Calculated properties

PdPtB (space group Pmn21) by r²SCAN → nearest-neighbour bond length d(Pt–B) 2.10 Å, nearest-neighbour bond length d(Pd–B) 2.15 Å
RbPuSnTe3 (space group P21/m) by r2SCAN+rVV10 → nearest-neighbour bond length d(Sn–Te) 2.84 Å, nearest-neighbour bond length d(Pu–Te) 3.12 Å, nearest-neighbour bond length d(Rb–Te) 3.62 Å